tetragonal tribarium silicate (I4/mcm, no. 140), Mg atom occupying a Si lattice site, 1 out of 4 by HSE06 (remark: doubtful: the k-mesh, or the interpolation on it, may be too coarse) => calculated widest gap in the density of states around EF 4.586 eV, calculated energy of the lowest unoccupied state relative to the highest occupied state 0.000 eV
rhombohedral La₄Cu₄S₇O (R3m, no. 160) by GW (G₀W₀@r2SCAN) => calculated electronic band gap 2.42 eV
tetragonal La₂Rh₄AgSb₃ (P-4m2, no. 115), neutral missing La atom, supercell of 30 atoms by r2SCAN+SOC => density of electronic states g(E) within roughly 0.4 eV on either side of the Fermi level 0.604 states/eV per atom
tetragonal NbRh₅In₄ (P4/mmm, no. 123), (1 0 1) facet, 11.9 Å thick layer by HISS => density of electronic states g(E) within roughly 0.2 eV on either side of the Fermi level 0.348 states/eV per atom
wurtsalt ZnZrN₂ by SCAN+rVV10 => calculated electronic band gap 2.50 eV
RhAgTe4 (P2/m) by optB86b-vdW => density of electronic states g(E) within roughly 0.2 eV on either side of the Fermi level 0.365 states/eV per atom
SrTcO3 (C2/m) by r²SCAN => formation enthalpy -2.29 eV per atom
tetragonal Ba₂Y₂Ge₂O (I4/mmm, no. 139), N atom occupying an O lattice site, 1 out of 5 by HSE06 => substitution energy 3.06 eV